Calculations on Ga₃Ti₂ (P4/m) with DFT (r2SCAN) yield a G of 80 GPa and a Young's modulus (Y) of 196 GPa.

With DFT (r2SCAN), we obtain for CoMoPt₂ (P4/mmm) a G of 118 GPa and a Young's modulus (Y) of 306 GPa.